Relaxed structures from a DFT study of interstitial He at the ⟨100⟩ edge dislocation in W (Im-3m)

They can include metastable forms and reference structures, such as a clean host or a free molecule. Learned potentials proposed many of the starting structures, and made any amorphous part.

The host after the guest has left (W588), relaxed in PBEsol with the first 382 atoms held:
588
Lattice="33.445 0 0 0.0809 31.2054 2.2307 0 0 8.9226" pbc="T T T"
W 2.45 0.112 2.232
W 5.795 0.27 2.232
W 12.425 0.322 2.232
W 9.115 0.389 2.233
W 30.802 2.045 2.232
W 0.664 2.185 2.232
W 3.999 2.333 2.232
W 14.274 2.309 2.232
W 7.396 2.539 2.232
W 10.779 2.627 2.232
W 22.636 4.068 2.231
W 25.859 4.076 2.231
W 19.402 4.161 2.232
W 29.096 4.163 2.231
W 16.137 4.323 2.232
W 32.348 4.284 2.231
W 2.171 4.414 2.232
W 12.809 4.541 2.233
W 5.481 4.56 2.232
W 8.957 4.834 2.232
W 21.084 6.326 2.231
W 24.266 6.288 2.231
W 27.449 6.329 2.231
W 17.896 6.437 2.232
W 30.641 6.422 2.231
W 0.392 6.541 2.232
W 14.69 6.59 2.232
W 3.595 6.667 2.232
W 11.393 6.681 2.233
W 6.807 6.814 2.232
W 22.718 8.534 2.231
W 25.854 8.534 2.232
W 19.59 8.608 2.232
W 28.993 8.598 2.231
W 16.487 8.743 2.232
W 32.126 8.707 2.232
W 1.792 8.837 2.232
W 13.454 8.913 2.232
W 4.85 8.987 2.232
W 7.802 9.185 2.233
W 10.563 9.183 2.232
W 21.205 10.814 2.231
W 24.3 10.77 2.231
W 27.401 10.803 2.231
W 18.135 10.932 2.232
W 30.495 10.9 2.231
W 0.12 11.032 2.232
W 15.109 11.109 2.232
W 3.159 11.185 2.232
W 12.132 11.34 2.232
W 6.156 11.366 2.233
W 9.147 11.52 2.232
W 22.769 13.034 2.231
W 25.846 13.027 2.231
W 19.71 13.134 2.232
W 28.918 13.105 2.231
W 31.969 13.237 2.232
W 16.683 13.304 2.232
W 1.557 13.392 2.232
W 13.679 13.516 2.232
W 4.576 13.559 2.232
W 7.603 13.698 2.233
W 10.657 13.694 2.232
W 30.408 15.446 2.232
W 33.437 15.603 2.232
W 15.21 15.702 2.232
W 3.022 15.76 2.233
W 6.063 15.893 2.233
W 9.124 15.944 2.233
W 12.184 15.875 2.233
W 1.46 17.969 2.232
W 4.512 18.101 2.233
W 13.72 18.072 2.232
W 7.584 18.179 2.233
W 10.661 18.172 2.233
W 2.935 20.306 2.233
W 6.028 20.403 2.233
W 9.13 20.437 2.233
W 12.224 20.392 2.233
W 1.303 22.499 2.233
W 4.436 22.608 2.233
W 7.576 22.673 2.232
W 10.712 22.672 2.233
W 2.789 24.784 2.233
W 5.981 24.877 2.233
W 9.164 24.918 2.233
W 12.345 24.88 2.233
W 1.082 26.922 2.233
W 4.334 27.044 2.233
W 7.571 27.131 2.233
W 10.794 27.138 2.233
W 2.628 29.161 2.232
W 5.926 29.295 2.233
W 12.462 29.318 2.232
W 9.198 29.371 2.233
W 0.782 0.036 4.463
W 4.119 0.189 4.463
W 14.101 0.205 4.463
W 7.46 0.346 4.463
W 10.766 0.388 4.463
W 32.454 2.115 4.462
W 15.971 2.182 4.463
W 2.324 2.257 4.463
W 5.684 2.424 4.463
W 12.457 2.529 4.462
W 9.075 2.605 4.463
W 21.022 4.102 4.462
W 24.245 4.059 4.462
W 27.475 4.113 4.462
W 17.77 4.238 4.462
W 30.719 4.221 4.462
W 0.532 4.348 4.462
W 14.488 4.428 4.463
W 3.808 4.481 4.462
W 7.179 4.674 4.463
W 10.594 4.912 4.462
W 22.674 6.297 4.462
W 25.855 6.3 4.462
W 19.489 6.374 4.462
W 29.042 6.37 4.462
W 16.29 6.512 4.463
W 32.237 6.48 4.462
W 1.988 6.603 4.462
W 5.187 6.731 4.463
W 13.061 6.655 4.463
W 8.479 6.904 4.462
W 24.284 8.525 4.462
W 21.151 8.563 4.462
W 27.423 8.559 4.462
W 30.56 8.65 4.462
W 18.032 8.67 4.462
W 0.24 8.77 4.463
W 14.951 8.826 4.463
W 3.329 8.908 4.463
W 11.968 9.009 4.462
W 6.335 9.067 4.464
W 9.197 9.36 4.463
W 22.75 10.782 4.462
W 25.85 10.777 4.462
W 28.95 10.845 4.462
W 19.666 10.865 4.462
W 16.614 11.014 4.463
W 32.033 10.962 4.462
W 1.644 11.107 4.463
W 13.614 11.212 4.463
W 4.661 11.273 4.463
W 7.637 11.475 4.463
W 10.658 11.481 4.463
W 24.307 13.019 4.462
W 21.236 13.073 4.462
W 27.384 13.057 4.462
W 18.192 13.211 4.462
W 30.446 13.166 4.462
W 0.043 13.313 4.463
W 15.179 13.408 4.463
W 3.068 13.475 4.463
W 6.085 13.639 4.463
W 12.176 13.619 4.463
W 9.13 13.722 4.463
W 31.923 15.524 4.463
W 16.715 15.603 4.463
W 1.507 15.683 4.463
W 4.54 15.831 4.463
W 13.7 15.797 4.463
W 7.59 15.933 4.464
W 10.656 15.926 4.463
W 33.387 17.894 4.463
W 2.984 18.04 4.463
W 12.194 18.133 4.463
W 6.046 18.15 4.464
W 9.123 18.187 4.464
W 1.396 20.244 4.463
W 4.48 20.361 4.463
W 7.579 20.429 4.463
W 10.68 20.424 4.464
W 2.869 22.557 4.463
W 6.007 22.647 4.463
W 12.279 22.643 4.463
W 9.146 22.681 4.463
W 4.387 24.836 4.464
W 7.574 24.906 4.463
W 10.756 24.91 4.463
W 2.711 26.986 4.463
W 5.955 27.093 4.463
W 9.185 27.148 4.463
W 12.408 27.104 4.463
W 0.975 29.091 4.463
W 4.28 29.231 4.463
W 7.566 29.345 4.463
W 10.829 29.363 4.463
W 32.647 31.17 4.463
W 2.45 0.112 6.693
W 5.795 0.27 6.694
W 12.425 0.322 6.694
W 9.115 0.389 6.694
W 30.802 2.045 6.693
W 0.664 2.185 6.693
W 3.999 2.333 6.693
W 14.274 2.309 6.694
W 7.396 2.539 6.694
W 10.779 2.627 6.694
W 22.636 4.068 6.693
W 25.859 4.076 6.693
W 19.402 4.161 6.693
W 29.096 4.163 6.693
W 16.137 4.323 6.693
W 32.348 4.284 6.693
W 2.171 4.414 6.693
W 12.809 4.541 6.694
W 5.481 4.56 6.694
W 8.957 4.834 6.694
W 21.084 6.326 6.693
W 24.266 6.288 6.693
W 27.449 6.329 6.693
W 17.896 6.437 6.693
W 30.641 6.422 6.693
W 0.392 6.541 6.693
W 14.69 6.59 6.693
W 3.595 6.667 6.693
W 11.393 6.681 6.694
W 6.807 6.814 6.693
W 22.718 8.534 6.693
W 25.854 8.534 6.693
W 19.59 8.608 6.693
W 28.993 8.598 6.693
W 16.487 8.743 6.693
W 32.126 8.707 6.693
W 1.792 8.837 6.693
W 13.454 8.913 6.693
W 4.85 8.987 6.694
W 7.802 9.185 6.694
W 10.563 9.183 6.694
W 21.205 10.814 6.693
W 24.3 10.77 6.692
W 27.401 10.803 6.693
W 18.135 10.932 6.693
W 30.495 10.9 6.693
W 0.12 11.032 6.693
W 15.109 11.109 6.693
W 3.159 11.185 6.693
W 12.132 11.34 6.693
W 6.156 11.366 6.694
W 9.147 11.52 6.694
W 22.769 13.034 6.693
W 25.846 13.027 6.693
W 19.71 13.134 6.693
W 28.918 13.105 6.693
W 31.969 13.237 6.693
W 16.683 13.304 6.693
W 1.557 13.392 6.693
W 13.679 13.516 6.694
W 4.576 13.559 6.694
W 7.603 13.698 6.694
W 10.657 13.694 6.694
W 30.408 15.446 6.693
W 33.437 15.603 6.694
W 15.21 15.702 6.693
W 3.022 15.76 6.694
W 6.063 15.893 6.694
W 9.124 15.944 6.694
W 12.184 15.875 6.694
W 1.46 17.969 6.694
W 4.512 18.101 6.694
W 13.72 18.072 6.694
W 7.584 18.179 6.694
W 10.661 18.172 6.694
W 2.935 20.306 6.694
W 6.028 20.403 6.694
W 9.13 20.437 6.694
W 12.224 20.392 6.694
W 1.303 22.499 6.694
W 4.436 22.608 6.694
W 7.576 22.673 6.694
W 10.712 22.672 6.694
W 2.789 24.784 6.694
W 5.981 24.877 6.694
W 9.164 24.918 6.694
W 12.345 24.88 6.694
W 1.082 26.922 6.694
W 4.334 27.044 6.694
W 7.571 27.131 6.694
W 10.794 27.138 6.694
W 2.628 29.161 6.694
W 5.926 29.295 6.694
W 12.462 29.318 6.694
W 9.198 29.371 6.694
W 0.782 0.036 8.924
W 4.119 0.189 8.924
W 14.101 0.205 8.925
W 7.46 0.346 8.925
W 10.766 0.388 8.925
W 32.454 2.115 8.924
W 15.971 2.182 8.924
W 2.324 2.257 8.924
W 5.684 2.424 8.925
W 12.457 2.529 8.924
W 9.075 2.605 8.925
W 21.022 4.102 8.924
W 24.245 4.059 8.924
W 27.475 4.113 8.924
W 17.77 4.238 8.924
W 30.719 4.221 8.924
W 0.532 4.348 8.924
W 14.488 4.428 8.925
W 3.808 4.481 8.924
W 7.179 4.674 8.924
W 10.594 4.912 8.924
W 22.674 6.297 8.924
W 25.855 6.3 8.924
W 19.489 6.374 8.924
W 29.042 6.37 8.923
W 16.29 6.512 8.924
W 32.237 6.48 8.924
W 1.988 6.603 8.924
W 5.187 6.731 8.925
W 13.061 6.655 8.925
W 8.479 6.904 8.924
W 24.284 8.525 8.924
W 21.151 8.563 8.924
W 27.423 8.559 8.924
W 30.56 8.65 8.924
W 18.032 8.67 8.924
W 0.24 8.77 8.924
W 14.951 8.826 8.924
W 3.329 8.908 8.924
W 11.968 9.009 8.924
W 6.335 9.067 8.925
W 9.196 9.36 8.925
W 22.75 10.782 8.924
W 25.85 10.777 8.924
W 28.95 10.845 8.924
W 19.666 10.865 8.924
W 16.614 11.014 8.925
W 32.033 10.962 8.924
W 1.644 11.107 8.925
W 13.614 11.212 8.924
W 4.661 11.273 8.925
W 7.637 11.475 8.925
W 10.658 11.481 8.925
W 24.307 13.019 8.924
W 21.236 13.073 8.924
W 27.384 13.057 8.924
W 18.192 13.211 8.924
W 30.446 13.166 8.924
W 0.043 13.313 8.925
W 15.179 13.408 8.924
W 3.068 13.475 8.924
W 6.085 13.639 8.925
W 12.176 13.619 8.925
W 9.13 13.722 8.925
W 31.923 15.524 8.924
W 16.715 15.603 8.924
W 1.507 15.683 8.924
W 4.54 15.831 8.924
W 13.7 15.797 8.924
W 7.59 15.933 8.924
W 10.656 15.926 8.924
W 33.387 17.894 8.923
W 2.984 18.04 8.924
W 12.194 18.133 8.924
W 6.046 18.15 8.924
W 9.123 18.187 8.924
W 1.396 20.244 8.924
W 4.48 20.361 8.924
W 7.579 20.429 8.924
W 10.68 20.424 8.924
W 2.869 22.557 8.924
W 6.007 22.647 8.924
W 12.279 22.643 8.924
W 9.146 22.681 8.924
W 4.387 24.836 8.924
W 7.574 24.906 8.924
W 10.756 24.91 8.924
W 2.711 26.986 8.924
W 5.955 27.093 8.924
W 9.185 27.148 8.924
W 12.408 27.104 8.924
W 0.975 29.091 8.924
W 4.28 29.231 8.924
W 7.566 29.345 8.924
W 10.829 29.363 8.924
W 32.647 31.17 8.924
W 15.819 0.064 2.234
W 24.236 1.837 2.238
W 20.966 1.899 2.236
W 27.503 1.904 2.235
W 17.652 2.073 2.233
W 21.248 15.334 2.227
W 24.306 15.263 2.224
W 27.368 15.313 2.227
W 18.221 15.505 2.23
W 22.777 17.519 2.217
W 25.83 17.509 2.219
W 28.856 17.645 2.224
W 19.756 17.694 2.224
W 31.874 17.814 2.23
W 16.749 17.903 2.23
W 24.295 19.702 2.202
W 27.283 19.837 2.219
W 21.308 19.867 2.215
W 30.277 20.02 2.226
W 18.325 20.097 2.227
W 33.311 20.174 2.231
W 15.295 20.274 2.231
W 22.907 22.049 2.174
W 25.652 22.037 2.204
W 28.591 22.219 2.225
W 19.991 22.284 2.225
W 31.641 22.37 2.231
W 16.946 22.462 2.231
W 13.841 22.598 2.232
W 29.844 24.539 2.238
W 18.736 24.615 2.24
W 33.039 24.667 2.235
W 15.535 24.77 2.234
W 27.946 26.645 2.244
W 31.255 26.793 2.234
W 17.305 26.884 2.236
W 14.03 27.046 2.233
W 26.017 28.656 2.242
W 19.164 28.906 2.239
W 29.422 28.866 2.236
W 32.761 29.021 2.232
W 15.775 29.138 2.234
W 24.31 30.82 2.248
W 20.99 30.917 2.24
W 27.624 30.919 2.235
W 17.604 31.147 2.235
W 30.973 31.092 2.233
W 26.633 24.41 2.26
W 21.986 24.469 2.29
W 24.316 26.394 2.295
W 20.64 26.672 2.257
W 22.599 28.646 2.26
W 24.303 17.483 4.446
W 22.78 19.723 4.438
W 25.802 19.727 4.437
W 24.243 21.846 4.426
W 27.104 22.132 4.442
W 21.472 22.183 4.441
W 22.604 1.851 4.468
W 25.865 1.855 4.467
W 19.313 1.979 4.464
W 29.147 1.969 4.465
W 22.774 15.281 4.456
W 25.84 15.271 4.456
W 19.731 15.41 4.459
W 28.891 15.372 4.459
W 21.258 17.587 4.454
W 27.348 17.564 4.453
W 30.364 17.73 4.458
W 18.254 17.799 4.458
W 15.239 17.995 4.462
W 28.777 19.93 4.452
W 19.822 19.99 4.453
W 31.789 20.101 4.46
W 16.817 20.191 4.46
W 13.764 20.341 4.463
W 30.102 22.298 4.461
W 18.48 22.374 4.461
W 33.189 22.438 4.463
W 15.399 22.537 4.463
W 24.898 24.323 4.489
W 20.348 24.524 4.485
W 28.224 24.471 4.481
W 31.435 24.605 4.464
W 1.19 24.728 4.464
W 17.141 24.694 4.465
W 13.941 24.834 4.464
W 22.605 26.395 4.501
W 26.223 26.533 4.484
W 29.607 26.719 4.471
W 18.969 26.779 4.473
W 32.893 26.86 4.465
W 15.666 26.969 4.465
W 24.314 28.582 4.489
W 20.928 28.734 4.48
W 27.73 28.77 4.477
W 31.096 28.947 4.466
W 17.465 29.026 4.468
W 14.112 29.237 4.464
W 22.657 30.844 4.477
W 25.962 30.846 4.476
W 19.314 31.02 4.468
W 29.301 31.009 4.468
W 25.667 21.996 6.632
W 15.819 0.063 6.695
W 24.236 1.836 6.698
W 20.965 1.902 6.697
W 27.504 1.905 6.696
W 17.652 2.073 6.694
W 21.248 15.332 6.688
W 24.307 15.263 6.687
W 27.368 15.311 6.689
W 18.221 15.504 6.692
W 22.776 17.514 6.682
W 25.83 17.505 6.68
W 28.857 17.643 6.688
W 19.753 17.69 6.687
W 31.874 17.814 6.691
W 16.749 17.902 6.691
W 24.294 19.679 6.662
W 27.285 19.83 6.676
W 21.305 19.86 6.682
W 30.276 20.019 6.689
W 18.325 20.095 6.689
W 33.311 20.175 6.693
W 15.295 20.274 6.692
W 22.886 22 6.659
W 28.592 22.217 6.688
W 19.986 22.282 6.686
W 31.641 22.37 6.692
W 16.945 22.462 6.693
W 13.84 22.598 6.694
W 26.595 24.402 6.719
W 22.012 24.451 6.718
W 29.836 24.537 6.699
W 18.741 24.612 6.7
W 33.037 24.667 6.694
W 15.536 24.77 6.696
W 20.651 26.649 6.701
W 27.937 26.625 6.708
W 31.255 26.792 6.697
W 17.305 26.882 6.698
W 14.03 27.045 6.695
W 22.623 28.619 6.706
W 25.987 28.625 6.717
W 19.171 28.901 6.7
W 29.414 28.86 6.7
W 32.761 29.021 6.695
W 15.775 29.137 6.695
W 24.309 30.814 6.706
W 20.994 30.915 6.702
W 27.62 30.916 6.704
W 17.606 31.145 6.696
W 30.971 31.09 6.695
W 24.298 26.311 6.783
W 24.3 21.889 8.847
W 22.603 1.851 8.927
W 25.866 1.855 8.928
W 19.313 1.979 8.927
W 29.147 1.97 8.925
W 22.774 15.282 8.918
W 25.84 15.273 8.918
W 19.732 15.412 8.921
W 28.891 15.373 8.921
W 24.303 17.489 8.91
W 21.261 17.594 8.913
W 27.347 17.566 8.913
W 30.364 17.731 8.921
W 18.253 17.799 8.921
W 15.239 17.995 8.923
W 22.791 19.75 8.903
W 25.802 19.733 8.903
W 28.774 19.934 8.914
W 19.823 19.991 8.915
W 31.788 20.099 8.921
W 16.818 20.192 8.921
W 13.764 20.341 8.924
W 27.103 22.146 8.905
W 21.484 22.187 8.902
W 30.107 22.295 8.923
W 18.484 22.375 8.923
W 33.191 22.438 8.924
W 15.4 22.537 8.924
W 20.358 24.524 8.936
W 28.249 24.471 8.933
W 31.44 24.603 8.926
W 1.192 24.727 8.924
W 17.143 24.695 8.927
W 13.941 24.834 8.925
W 26.136 26.434 8.946
W 22.506 26.459 8.95
W 29.611 26.72 8.931
W 18.972 26.778 8.931
W 32.893 26.859 8.926
W 15.667 26.969 8.927
W 20.913 28.746 8.933
W 27.696 28.736 8.931
W 31.096 28.948 8.926
W 17.466 29.026 8.926
W 14.113 29.237 8.925
W 22.657 30.842 8.932
W 25.961 30.845 8.93
W 19.311 31.024 8.929
W 29.293 31.002 8.927
W 24.308 28.589 8.96
W 24.309 24.365 9.653

The defect in the perfect supercell (HeW252), relaxed in PBEsol with the first 36 atoms held:
253
Lattice="22.0824 0 0 11.0412 20.0759 0 0 0 8.9226" pbc="T T T"
W 12.619 4.461 0
W 11.041 6.692 0
W 9.464 8.923 0
W 12.619 8.923 0
W 15.773 8.923 0
W 17.35 11.153 0
W 22.082 13.384 0
W 25.237 13.384 0
W 23.66 15.615 0
W 12.619 6.692 2.231
W 11.041 8.923 2.231
W 14.196 8.923 2.231
W 6.309 11.153 2.231
W 18.928 11.153 2.231
W 20.505 13.384 2.231
W 23.66 13.384 2.231
W 22.082 15.615 2.231
W 23.66 17.845 2.231
W 12.619 4.461 4.461
W 11.041 6.692 4.461
W 9.464 8.923 4.461
W 12.619 8.923 4.461
W 15.773 8.923 4.461
W 17.35 11.153 4.461
W 22.082 13.384 4.461
W 25.237 13.384 4.461
W 23.66 15.615 4.461
W 12.619 6.692 6.692
W 11.041 8.923 6.692
W 14.196 8.923 6.692
W 6.309 11.153 6.692
W 18.928 11.153 6.692
W 20.505 13.384 6.692
W 23.66 13.384 6.692
W 22.082 15.615 6.692
W 23.66 17.845 6.692
W 9.469 0 0
W 12.619 0 0
W 15.769 0 0
W 18.908 -0.002 0.001
W 4.741 2.244 0
W 7.891 2.233 -0.001
W 11.042 2.232 0
W 14.195 2.232 0
W 17.347 2.233 0
W 20.499 2.244 0
W 1.583 2.369 0.045
W 3.165 4.487 0.001
W 9.466 4.463 0
W 15.772 4.464 0
W 18.925 4.467 -0.001
W 22.073 4.487 0
W 4.737 6.701 0
W 7.889 6.694 0
W 14.195 6.692 0
W 17.348 6.694 0
W 20.5 6.7 0
W 23.66 6.704 0
W 6.311 8.925 0
W 18.927 8.926 0
W 22.081 8.928 0
W 25.238 8.928 0
W 7.886 11.152 0
W 11.041 11.152 -0.001
W 14.196 11.152 -0.001
W 20.505 11.154 0
W 23.66 11.156 0
W 26.814 11.154 0.001
W 18.929 13.382 0
W 28.39 13.382 0
W 11.04 15.607 0
W 14.199 15.609 -0.001
W 17.356 15.607 -0.001
W 20.507 15.614 0
W 26.811 15.613 0
W 29.963 15.606 0
W 15.792 17.827 0
W 18.934 17.842 0
W 22.084 17.845 0
W 25.235 17.844 0
W 28.384 17.84 0.001
W 31.524 17.823 0.003
W 14.325 20.034 0.038
W 32.984 20.027 0.043
W 1.578 0 2.226
W 7.894 0 2.232
W 11.043 0 2.231
W 14.194 0 2.232
W 17.343 -0.001 2.233
W 3.166 2.234 2.234
W 6.318 2.235 2.23
W 9.467 2.232 2.231
W 12.619 2.231 2.231
W 15.771 2.232 2.231
W 18.919 2.234 2.23
W 22.072 2.232 2.233
W 4.737 4.468 2.235
W 7.89 4.464 2.231
W 11.042 4.462 2.231
W 14.195 4.462 2.231
W 17.348 4.464 2.231
W 20.501 4.467 2.233
W 23.66 4.477 2.241
W 6.312 6.696 2.231
W 9.465 6.693 2.231
W 15.772 6.693 2.231
W 18.925 6.696 2.231
W 22.08 6.699 2.232
W 25.24 6.699 2.232
W 7.887 8.923 2.231
W 17.349 8.923 2.231
W 20.504 8.925 2.232
W 23.66 8.926 2.231
W 26.816 8.926 2.232
W 9.464 11.152 2.231
W 12.618 11.153 2.23
W 15.773 11.153 2.23
W 22.082 11.155 2.231
W 25.237 11.155 2.231
W 7.885 13.381 2.231
W 11.04 13.381 2.23
W 14.196 13.382 2.23
W 17.352 13.381 2.231
W 26.813 13.383 2.231
W 9.46 15.608 2.231
W 12.618 15.611 2.227
W 15.776 15.609 2.23
W 18.932 15.611 2.231
W 25.235 15.614 2.231
W 28.387 15.61 2.232
W 11.036 17.834 2.233
W 14.2 17.835 2.233
W 17.36 17.839 2.232
W 20.508 17.844 2.231
W 26.81 17.844 2.231
W 29.957 17.838 2.234
W 15.796 20.073 2.238
W 31.521 20.072 2.243
W 12.618 17.833 4.445
W 14.208 20.073 4.44
W 33.113 20.072 4.441
W 6.317 0 4.462
W 9.468 0 4.462
W 12.618 0 4.462
W 15.769 0 4.461
W 18.919 0.001 4.464
W 1.578 2.242 4.452
W 4.738 2.233 4.458
W 7.891 2.232 4.462
W 11.043 2.231 4.462
W 14.195 2.231 4.462
W 17.347 2.232 4.462
W 20.499 2.234 4.46
W 3.157 4.463 4.462
W 6.313 4.464 4.462
W 9.466 4.462 4.462
W 15.772 4.463 4.462
W 18.925 4.464 4.462
W 22.081 4.464 4.462
W 4.734 6.695 4.462
W 7.888 6.694 4.461
W 14.195 6.692 4.461
W 17.349 6.693 4.462
W 20.504 6.695 4.462
W 23.66 6.697 4.462
W 6.31 8.924 4.462
W 18.927 8.924 4.461
W 22.082 8.926 4.461
W 25.238 8.926 4.462
W 7.887 11.152 4.462
W 11.041 11.152 4.461
W 14.196 11.152 4.461
W 20.505 11.154 4.462
W 23.66 11.155 4.462
W 26.815 11.154 4.462
W 9.462 13.38 4.461
W 12.618 13.382 4.46
W 15.774 13.382 4.461
W 18.928 13.383 4.461
W 28.39 13.382 4.462
W 11.039 15.611 4.461
W 14.197 15.61 4.46
W 17.353 15.612 4.461
W 20.507 15.613 4.461
W 26.812 15.613 4.462
W 29.966 15.611 4.462
W 15.78 17.838 4.459
W 18.933 17.843 4.462
W 22.084 17.845 4.462
W 25.235 17.845 4.462
W 28.386 17.843 4.463
W 31.54 17.838 4.46
W 12.621 20.03 6.55
W 4.741 -0.001 6.681
W 7.891 0 6.691
W 11.042 0 6.692
W 14.195 0 6.693
W 17.346 -0.001 6.693
W 3.161 2.234 6.69
W 6.315 2.233 6.692
W 9.466 2.232 6.693
W 12.618 2.231 6.692
W 15.77 2.232 6.693
W 18.921 2.232 6.693
W 22.074 2.238 6.684
W 4.736 4.467 6.689
W 7.889 4.464 6.692
W 11.042 4.462 6.692
W 14.195 4.462 6.692
W 17.348 4.464 6.692
W 20.502 4.468 6.691
W 23.661 4.474 6.684
W 6.312 6.695 6.692
W 9.465 6.693 6.692
W 15.773 6.693 6.692
W 18.926 6.695 6.692
W 22.081 6.699 6.691
W 25.239 6.699 6.691
W 7.888 8.924 6.692
W 17.349 8.924 6.692
W 20.504 8.926 6.691
W 23.66 8.926 6.692
W 26.815 8.926 6.692
W 9.464 11.152 6.691
W 12.619 11.153 6.691
W 15.773 11.152 6.691
W 22.082 11.155 6.692
W 25.237 11.155 6.692
W 7.885 13.381 6.691
W 11.041 13.382 6.691
W 14.196 13.382 6.691
W 17.351 13.381 6.691
W 26.813 13.383 6.692
W 9.46 15.608 6.693
W 12.619 15.611 6.688
W 15.776 15.61 6.691
W 18.93 15.611 6.691
W 25.235 15.614 6.692
W 28.388 15.611 6.692
W 11.031 17.836 6.691
W 14.206 17.836 6.69
W 17.359 17.842 6.69
W 20.508 17.845 6.692
W 26.811 17.844 6.692
W 29.96 17.841 6.69
W 31.537 20.073 6.681
He 1.518 0.55 8.354
W 6.329 -0.001 8.921
W 6.312 4.467 8.922
W 9.463 13.38 8.922
W 12.618 13.382 8.922
W 15.774 13.381 8.922
W 12.617 17.834 8.92
